Computed values

Calculations on the surface reaction SiH₃OCH(CH₂N(CH₃)₂)(CH₃)(ads) → SiH₂OCH(CH₂N(CH₃)₂)(CH₃)(ads) + H(ads) on NiSi₂(111) with Si termination with harmonic transition-state theory on RPBE//rev-vdW-DF2 (remark: it probably has a faster way to split; the reactant is unbound in this method, so this means little) yield a log10 of the forward rate constant in s⁻¹ (200 °C) of 3.2, a log10 of the forward rate constant in s⁻¹ (300 °C) of 4.8 and a log10 of the forward rate constant in s⁻¹ (400 °C) of 5.9.
With harmonic transition-state theory on rev-vdW-DF2, we obtain for the surface reaction CH₂CHCH₂* → CH₂CHCH* + H* on the Si-terminated MnP-type RhSi(011) surface (axes b < a < c) (remark: this method missed its lab check on barriers) a log10 of the forward rate constant in s⁻¹ (200 °C) of 3.6, a log10 of the forward rate constant in s⁻¹ (300 °C) of 5.2, a log10 of the forward rate constant in s⁻¹ (400 °C) of 6.3 and a log10 of the backward rate constant in s⁻¹ (300 °C, per site at unit coverages) of 6.1.
With harmonic transition-state theory on RPBE//rev-vdW-DF2, we obtain for the elementary step CH₃C(O)CHC(CH₂)O* + O* → CH₂C(O)CHC(CH₂)O* + OH* on Mo(321) a log10 of the forward rate constant in s⁻¹ (200 °C, per site at unit coverages) of -1.9, a log10 of the forward rate constant in s⁻¹ (300 °C, per site at unit coverages) of 0.6, a log10 of the forward rate constant in s⁻¹ (400 °C, per site at unit coverages) of 2.5 and a log10 of the backward rate constant in s⁻¹ (300 °C, per site at unit coverages) of 4.5.
With harmonic transition-state theory on r2SCAN+rVV10//rev-vdW-DF2, we obtain for the reaction Ru(C2H5)Cp(CO)2* + O* → Ru(cyclo[CCHCHCHCH])(C2H5)(CO)2* + OH* on Ru(0001) precovered with 5.0 O per nm² (in-plane cell area 1.59 nm²) (remark: the same calculation in rev-vdW-DF2 missed its lab check on clean surfaces' barriers; may be too fast, as any rise to the separated fragments isn't counted) a log10 of the forward rate constant in s⁻¹ (200 °C, per site at unit coverages) of 3.7, a log10 of the forward rate constant in s⁻¹ (300 °C, per site at unit coverages) of 5.2 and a log10 of the forward rate constant in s⁻¹ (400 °C, per site at unit coverages) of 6.3.
With harmonic transition-state theory on RPBE//rev-vdW-DF2, we obtain for the decomposition of adsorbed SiBr₄ to adsorbed SiBr₃ and adsorbed Br on silicon-terminated HfSi(210) (indexed with b < c < a) (remark: the reactant is unbound in this method, so this means little) a log10 of the forward rate constant in s⁻¹ (200 °C) of 10.4, a log10 of the forward rate constant in s⁻¹ (300 °C) of 10.8 and a log10 of the forward rate constant in s⁻¹ (400 °C) of 11.1.
Calculations on dissociation of adsorbed RuO₃ into RuO₂* and O* on Al-terminated RuAl(100) with harmonic transition-state theory on optB88-vdW//rev-vdW-DF2 (remark: the same calculation in rev-vdW-DF2 missed its lab check on barriers) yield a log10 of the forward rate constant in s⁻¹ (200 °C) of 10.0, a log10 of the forward rate constant in s⁻¹ (300 °C) of 10.6, a log10 of the forward rate constant in s⁻¹ (400 °C) of 11.0, a log10 of the backward rate constant in s⁻¹ (300 °C, per site at unit coverages) of 1.4 and a log10 of the reaction probability per collision from the gas (300 °C) of 0.0.
Calculations on the reaction Rh(Me-amd)(CO)2* → Rh(CH3NC(CH3)NCH2)(CO)2* + H* on Al/Rh-terminated RhAl(110) (Me-amd: N,N'-dimethylacetamidinate) with harmonic transition-state theory on optB88-vdW//rev-vdW-DF2 (remark: the same calculation in rev-vdW-DF2 missed its lab check on barriers) yield a log10 of the forward rate constant in s⁻¹ (200 °C) of 5.3, a log10 of the forward rate constant in s⁻¹ (300 °C) of 6.8, a log10 of the forward rate constant in s⁻¹ (400 °C) of 7.9, a log10 of the backward rate constant in s⁻¹ (300 °C, per site at unit coverages) of 5.5 and a log10 of the reaction probability per collision from the gas (300 °C) of 0.0.
With harmonic transition-state theory on rev-vdW-DF2, we obtain for the fragmentation of adsorbed SiH₃N(CH₃)₂ into N(CH₃)₂ and SiH₃ adspecies on Si-terminated Mo₅Si₃(110) (remark: this method missed its lab check on barriers; further bonds break past the saddle) a log10 of the forward rate constant in s⁻¹ (200 °C) of 6.0, a log10 of the forward rate constant in s⁻¹ (300 °C) of 7.0, a log10 of the forward rate constant in s⁻¹ (400 °C) of 7.7, a log10 of the backward rate constant in s⁻¹ (300 °C, per site at unit coverages) of 0.3 and a log10 of the reaction probability per collision from the gas (300 °C) of 0.0.
Calculations on the reaction SiCH3* → CH3* + Si* on Si-terminated tetragonal WSi2(112) with harmonic transition-state theory on optB88-vdW//rev-vdW-DF2 (remark: the same calculation in rev-vdW-DF2 missed its lab check on barriers) yield a log10 of the forward rate constant in s⁻¹ (200 °C) of 0.8, a log10 of the forward rate constant in s⁻¹ (300 °C) of 2.9, a log10 of the forward rate constant in s⁻¹ (400 °C) of 4.4 and a log10 of the backward rate constant in s⁻¹ (300 °C, per site at unit coverages) of -0.7.
With harmonic transition-state theory on rev-vdW-DF2, we obtain for the reaction CHNH* → HCN* + H* on Al/Ir-terminated IrAl(110) (remark: this method missed its lab check on barriers) a log10 of the forward rate constant in s⁻¹ (200 °C) of -0.5, a log10 of the forward rate constant in s⁻¹ (300 °C) of 2.0, a log10 of the forward rate constant in s⁻¹ (400 °C) of 3.7 and a log10 of the backward rate constant in s⁻¹ (300 °C, per site at unit coverages) of 2.1.
Calculations on the loss of one H atom from adsorbed PH₃ to the Al/Ni-terminated NiAl(110) surface, leaving PH₂* and H* with harmonic transition-state theory on rev-vdW-DF2 (remark: this method missed its lab check on barriers) yield a log10 of the forward rate constant in s⁻¹ (200 °C) of 10.1, a log10 of the forward rate constant in s⁻¹ (300 °C) of 10.5, a log10 of the forward rate constant in s⁻¹ (400 °C) of 10.7, a log10 of the backward rate constant in s⁻¹ (300 °C, per site at unit coverages) of 7.9 and a log10 of the reaction probability per collision from the gas (300 °C) of 0.0.
Calculations on *Al(Me-amd)Cl → *AlCl + *Me-amd on CoAl(110) (Al/Co termination) (Me-amd: N,N'-dimethylacetamidinate) with harmonic transition-state theory on RPBE//rev-vdW-DF2 yield a log10 of the forward rate constant in s⁻¹ (200 °C) of 2.8, a log10 of the forward rate constant in s⁻¹ (300 °C) of 4.1, a log10 of the forward rate constant in s⁻¹ (400 °C) of 5.0 and a log10 of the backward rate constant in s⁻¹ (300 °C, per site at unit coverages) of 8.3.
Calculations on the reaction CCCC* → CCC* + C* on Si-terminated IrSi(011) (axes b < a < c) with harmonic transition-state theory on RPBE//rev-vdW-DF2 (remark: the barrier may be too low, as DFT didn't follow the whole path) yield a log10 of the forward rate constant in s⁻¹ (200 °C) of -6.6, a log10 of the forward rate constant in s⁻¹ (300 °C) of -3.3, a log10 of the forward rate constant in s⁻¹ (400 °C) of -1.0 and a log10 of the backward rate constant in s⁻¹ (300 °C, per site at unit coverages) of 7.0.
Calculations on Ti(CH₃CH(CH₃)O)(NH)* → Ti(NH)* + CH₃CH(CH₃)O* on the N/Ti-terminated TiN(100) surface with harmonic transition-state theory on r2SCAN+rVV10//rev-vdW-DF2 (remark: the same calculation in rev-vdW-DF2 missed its lab check on barriers) yield a log10 of the forward rate constant in s⁻¹ (200 °C) of -11.3, a log10 of the forward rate constant in s⁻¹ (300 °C) of -7.1, a log10 of the forward rate constant in s⁻¹ (400 °C) of -4.2 and a log10 of the backward rate constant in s⁻¹ (300 °C, per site at unit coverages) of 6.8.
With harmonic transition-state theory on rev-vdW-DF2, we obtain for the reaction WOCl4* + SiH3* → WOCl3* + SiH3Cl* on W(110) (remark: this method missed its lab check on barriers) a log10 of the forward rate constant in s⁻¹ (200 °C, per site at unit coverages) of 5.1, a log10 of the forward rate constant in s⁻¹ (300 °C, per site at unit coverages) of 6.5, a log10 of the forward rate constant in s⁻¹ (400 °C, per site at unit coverages) of 7.4 and a log10 of the backward rate constant in s⁻¹ (300 °C, per site at unit coverages) of 2.6.
With harmonic transition-state theory on RPBE//rev-vdW-DF2, we obtain for SiF* + H* → HF* + Si* on an Si-terminated CoSi₂(111) slab a log10 of the forward rate constant in s⁻¹ (200 °C, per site at unit coverages) of -10.3, a log10 of the forward rate constant in s⁻¹ (300 °C, per site at unit coverages) of -6.1, a log10 of the forward rate constant in s⁻¹ (400 °C, per site at unit coverages) of -3.2 and a log10 of the backward rate constant in s⁻¹ (300 °C, per site at unit coverages) of 5.4.
With harmonic transition-state theory on rev-vdW-DF2, we obtain for the reaction SiClCH3* → SiCH3* + Cl* on Si-terminated PtSi(011) (axes b < a < c) (remark: this method missed its lab check on barriers) a log10 of the forward rate constant in s⁻¹ (200 °C) of 9.2, a log10 of the forward rate constant in s⁻¹ (300 °C) of 9.8, a log10 of the forward rate constant in s⁻¹ (400 °C) of 10.2 and a log10 of the backward rate constant in s⁻¹ (300 °C, per site at unit coverages) of 5.9.
Calculations on the reaction Al(CH3)3* → Al(CH3)2* + CH3* on Al-terminated θ-CuAl2(001) precovered with 5.5 Cl per nm² (1.46 nm² cell) with harmonic transition-state theory on optB88-vdW//rev-vdW-DF2 (remark: the same calculation in rev-vdW-DF2 missed its lab check on clean surfaces' barriers; the surface itself rearranges; the layer rearranges into a higher form than its reference, and a lower one may exist; may be too fast, as any rise to the separated fragments isn't counted) yield a log10 of the forward rate constant in s⁻¹ (200 °C) of 6.6, a log10 of the forward rate constant in s⁻¹ (300 °C) of 7.5, a log10 of the forward rate constant in s⁻¹ (400 °C) of 8.1 and a log10 of the reaction probability per collision from the gas (300 °C, if the layer doesn't block it) of -3.0.
Calculations on the reaction CH₂C(CH)CCH* → CH₂C(C)CCH* + H* on Ru/Si-terminated CsCl-type RuSi(110) with harmonic transition-state theory on RPBE//rev-vdW-DF2 (remark: the surface itself rearranges) yield a log10 of the forward rate constant in s⁻¹ (200 °C) of 2.4, a log10 of the forward rate constant in s⁻¹ (300 °C) of 4.3, a log10 of the forward rate constant in s⁻¹ (400 °C) of 5.7 and a log10 of the backward rate constant in s⁻¹ (300 °C, per site at unit coverages) of 8.8.
Calculations on the elementary step NH₃* + O* → NH₂* + OH* on Rh(111) with harmonic transition-state theory on optB88-vdW//rev-vdW-DF2 (remark: the same calculation in rev-vdW-DF2 missed its lab check on barriers; a lower minimum lies just before the saddle) yield a log10 of the forward rate constant in s⁻¹ (200 °C, per site at unit coverages) of 2.2, a log10 of the forward rate constant in s⁻¹ (300 °C, per site at unit coverages) of 4.0 and a log10 of the forward rate constant in s⁻¹ (400 °C, per site at unit coverages) of 5.3.
With harmonic transition-state theory on rev-vdW-DF2, we obtain for ring cleavage of surface-bound cyclo[CCCH(O)CHCHCH] to give the open-chain species CHCHCHCCCHO* on Ir(211) (remark: this method missed its lab check on barriers) a log10 of the forward rate constant in s⁻¹ (200 °C) of 5.1, a log10 of the forward rate constant in s⁻¹ (300 °C) of 6.5, a log10 of the forward rate constant in s⁻¹ (400 °C) of 7.6 and a log10 of the backward rate constant in s⁻¹ (300 °C) of 3.0.
With harmonic transition-state theory on RPBE//rev-vdW-DF2, we obtain for the TaCl₅ + AlH₃ → AlH₃Cl + TaCl₄ reaction with all species adsorbed on Al-terminated Al₃Ta(110) a log10 of the forward rate constant in s⁻¹ (200 °C, per site at unit coverages) of 5.8, a log10 of the forward rate constant in s⁻¹ (300 °C, per site at unit coverages) of 7.0 and a log10 of the forward rate constant in s⁻¹ (400 °C, per site at unit coverages) of 7.8.
With harmonic transition-state theory on rev-vdW-DF2, we obtain for the reaction SiHCl3* → SiCl3* + H* on Si-terminated C54-TiSi2(111) (remark: this method missed its lab check on barriers; an adsorbed state has a lower form, perhaps behind a barrier; a pose with a barely broken bond is lower; an earlier saddle may be higher; only an estimate, as no saddle converged) a log10 of the forward rate constant in s⁻¹ (200 °C) of 12.6, a log10 of the forward rate constant in s⁻¹ (300 °C) of 12.5 and a log10 of the forward rate constant in s⁻¹ (400 °C) of 12.4.
Calculations on the reaction CH2CH* + O* → CH2C* + OH* on Ni(111) with harmonic transition-state theory on RPBE//rev-vdW-DF2 yield a log10 of the forward rate constant in s⁻¹ (200 °C, per site at unit coverages) of 2.7, a log10 of the forward rate constant in s⁻¹ (300 °C, per site at unit coverages) of 4.6, a log10 of the forward rate constant in s⁻¹ (400 °C, per site at unit coverages) of 5.9 and a log10 of the backward rate constant in s⁻¹ (300 °C, per site at unit coverages) of 3.3.
Calculations on the surface reaction HCO(a) → CO(a) + H(a) on the N termination of ε-TaN(101̄1) with harmonic transition-state theory on rev-vdW-DF2 (remark: this method missed its lab check on barriers; the saddle has no imaginary mode on a rigid slab; the barrier may be too low, as DFT didn't follow the whole path) yield a log10 of the forward rate constant in s⁻¹ (200 °C) of -0.5, a log10 of the forward rate constant in s⁻¹ (300 °C) of 2.1, a log10 of the forward rate constant in s⁻¹ (400 °C) of 3.9 and a log10 of the backward rate constant in s⁻¹ (300 °C, per site at unit coverages) of 5.0.
Calculations on the reaction cyclo[C(CH3)(SiI)CHCHCHCH]* → (MeCp)* + SiI* on Si-terminated ZrSi2(021) (axes c < a < b) with harmonic transition-state theory on optB88-vdW//rev-vdW-DF2 (remark: the same calculation in rev-vdW-DF2 missed its lab check on barriers) yield a log10 of the forward rate constant in s⁻¹ (200 °C) of 12.2, a log10 of the forward rate constant in s⁻¹ (300 °C) of 12.6, a log10 of the forward rate constant in s⁻¹ (400 °C) of 12.8 and a log10 of the backward rate constant in s⁻¹ (300 °C, per site at unit coverages) of 4.4.
With harmonic transition-state theory on RPBE//rev-vdW-DF2, we obtain for cleavage of acac* into CH₃CCHC(CH₃)O* and O* on Co/Si-terminated CoSi(100) (acac: acetylacetonate) (remark: the barrier may be too low, as DFT didn't follow the whole path) a log10 of the forward rate constant in s⁻¹ (200 °C) of 1.1, a log10 of the forward rate constant in s⁻¹ (300 °C) of 3.0, a log10 of the forward rate constant in s⁻¹ (400 °C) of 4.4 and a log10 of the backward rate constant in s⁻¹ (300 °C, per site at unit coverages) of 5.6.
With harmonic transition-state theory on rev-vdW-DF2, we obtain for the reaction Si3H8* + Br* → SiH3SiH2SiH2* + HBr* on Si-terminated TaSi2(10-12) (remark: this method missed its lab check on barriers) a log10 of the forward rate constant in s⁻¹ (200 °C, per site at unit coverages) of -1.2, a log10 of the forward rate constant in s⁻¹ (300 °C, per site at unit coverages) of 1.5, a log10 of the forward rate constant in s⁻¹ (400 °C, per site at unit coverages) of 3.4 and a log10 of the backward rate constant in s⁻¹ (300 °C, per site at unit coverages) of 6.0.
Calculations on the reaction Al(CH3CH(CH2)CH3)2Cl* → Al(CH3CH(CH2)CH3)2* + Cl* on Al-terminated γ-TiAl(110) with harmonic transition-state theory on RPBE//rev-vdW-DF2 yield a log10 of the forward rate constant in s⁻¹ (200 °C) of 11.2, a log10 of the forward rate constant in s⁻¹ (300 °C) of 11.4, a log10 of the forward rate constant in s⁻¹ (400 °C) of 11.7, a log10 of the backward rate constant in s⁻¹ (300 °C, per site at unit coverages) of 11.4 and a log10 of the reaction probability per collision from the gas (300 °C) of -7.0.
With harmonic transition-state theory on r2SCAN+rVV10//rev-vdW-DF2, we obtain for the dissociation step Mo(NH)(PF₃)₃(ad) → Mo(PF₃)₃(ad) + NH(ad) on β-Mo₂N(001) with mixed Mo/N termination (remark: the same calculation in rev-vdW-DF2 missed its lab check on barriers) a log10 of the forward rate constant in s⁻¹ (200 °C) of 7.2, a log10 of the forward rate constant in s⁻¹ (300 °C) of 8.3, a log10 of the forward rate constant in s⁻¹ (400 °C) of 9.1 and a log10 of the backward rate constant in s⁻¹ (300 °C, per site at unit coverages) of 8.7.
With harmonic transition-state theory on optB88-vdW//rev-vdW-DF2, we obtain for cleavage of fluorine from surface-bound SiFI₃, with SiI₃ and F both staying adsorbed, on tetragonal MoSi₂(112) terminated by silicon (remark: the same calculation in rev-vdW-DF2 missed its lab check on barriers; an adsorbate has partly split; the path may rise further; a lower path, on which other bonds change too, may exist; the barrier may be far too high, as the path may not begin at the reactant's lowest pose; only an estimate, as no saddle converged) a log10 of the forward rate constant in s⁻¹ (200 °C) of -9.3, a log10 of the forward rate constant in s⁻¹ (300 °C) of -5.8 and a log10 of the forward rate constant in s⁻¹ (400 °C) of -3.2.
With harmonic transition-state theory on optB88-vdW//rev-vdW-DF2, we obtain for the reaction AlH(CH₃)₂I* + ScI₂* → Al(CH₃)₂I* + ScHI₂* on the Al/Sc-terminated Al₃Sc(111) surface (remark: the same calculation in rev-vdW-DF2 missed its lab check on barriers; the barrier may be too low, as DFT didn't follow the whole path; a lower minimum lies just before the saddle) a log10 of the forward rate constant in s⁻¹ (200 °C, per site at unit coverages) of 13.0, a log10 of the forward rate constant in s⁻¹ (300 °C, per site at unit coverages) of 13.1 and a log10 of the forward rate constant in s⁻¹ (400 °C, per site at unit coverages) of 13.1.